Calculated properties

| compound | space group | method | V/N [Å^3/atom] |
|---|---|---|---|
| MgZn₃Se₄ | P-4m2 | r2SCAN meta-GGA | 23.6 |
| Pd₂AgAl | P4/mmm | DFT (PBEsol) | 14.7 |
| Mg₃ZnO₄ | P-43m | DFT (PBEsol) | 11.9 |
| SiGe₇ | P-4m2 | optB86b-vdW | 23.4 |